Simulation summary

clean W(110) surface, full inhibitor layer of trimethoxy(phenyl)silane (bound by SiPh(OMe)3 → SiC9H13O3* + ½ H2), 1.48 nm² cell, 1.3 molecules per nm² by r2SCAN+rVV10 (remark: this method missed its lab check on layers' densities and losses; a molecule has in effect broken) => mean per-molecule reaction energy (ΔE) -3.43 eV, reaction energy of putting back the most weakly held molecule -3.03 eV
amorphous SiO2 with 4.1 OH per nm², full inhibitor layer of trichloro(propyl)silane (bound by Si(nPr)Cl3 + H* → SiC3H7Cl2* + HCl), 1.45 nm² cell, 2.8 molecules per nm² by ωB97M-V//r2SCAN+rVV10 (remark: r2SCAN+rVV10 missed its lab check on layers' densities and losses; one patch of a glass that a learned potential made; the slab has a lower form; this layer may not form) => mean per-molecule reaction energy (ΔE) -0.62 eV, reaction energy of putting back the most weakly held molecule -0.56 eV
amorphous HfO2 surface with an OH density of 6.7 nm⁻², full inhibitor layer of methanethiol (bound by MeSH + OH* → CH3S* + H2O), 1.19 nm² cell, 3.3 molecules per nm² by rev-vdW-DF2//r2SCAN+rVV10 (remark: r2SCAN+rVV10 missed its lab check on layers' densities and losses; one patch of a glass that a learned potential made) => mean per-molecule reaction energy (ΔE) 0.09 eV, reaction energy of putting back the most weakly held molecule 0.27 eV
amorphous Si3N4 with surface densities of 4.3 NH2 and 4.3 NH per nm², full inhibitor layer of (3-aminopropyl)triethoxysilane (bound by APTES → SiC9H22NO3* + H*, opening a bond of the surface), 1.16 nm² cell, 1.7 molecules per nm² by ωB97M-V//r2SCAN+rVV10 (remark: r2SCAN+rVV10 missed its lab check on layers' densities and losses; one patch of a glass that a learned potential made; sensitive to the site; the slab has a lower form; this layer may not form) => mean per-molecule reaction energy (ΔE) -1.80 eV, reaction energy of putting back the most weakly held molecule -2.15 eV
clean Cu(111) surface, full inhibitor layer of 1-octanethiol (bound by OctSH → C8H17S* + ½ H2), 1.48 nm² cell, 6.1 molecules per nm² by rev-vdW-DF2//r2SCAN+rVV10 (remark: r2SCAN+rVV10 missed its lab check on layers' densities and losses) => mean per-molecule reaction energy (ΔE) -1.58 eV, reaction energy of putting back the most weakly held molecule -2.08 eV
clean (100) surface of TiN, full inhibitor layer of (diethylamino)trimethylsilane (bound by SiMe3(NEt2) → SiC7H18N* + ½ H2), 1.78 nm² cell, 1.7 molecules per nm² by rev-vdW-DF2//r2SCAN+rVV10 (remark: r2SCAN+rVV10 missed its lab check on layers' densities and losses; this layer may not form) => mean per-molecule reaction energy (ΔE) -0.42 eV, reaction energy of putting back the most weakly held molecule -0.51 eV
amorphous Al2O3 surface with an OH density of 7.2 nm⁻², full inhibitor layer of (dimethylamino)dimethyl(octyl)silane (bound by SiMe2(nOct)(NMe2) + H* → SiC10H23* + C2H7N), 1.11 nm² cell, 2.7 molecules per nm² by ωB97M-V//r2SCAN+rVV10 (remark: r2SCAN+rVV10 missed its lab check on layers' densities and losses; one patch of a glass that a learned potential made; the slab has a lower form) => mean per-molecule reaction energy (ΔE) -1.49 eV, reaction energy of putting back the most weakly held molecule -1.47 eV
clean Mo(110) surface, full inhibitor layer of pyrrole (bound by pyrrole → C4H4N* + ½ H2), 1.54 nm² cell, 4.6 molecules per nm² by RPBE//r2SCAN+rVV10 (remark: r2SCAN+rVV10 missed its lab check on layers' densities and losses; the full layer is unfavourable at 200 °C and 100 Pa) => mean per-molecule reaction energy (ΔE) 0.03 eV, reaction energy of putting back the most weakly held molecule 1.52 eV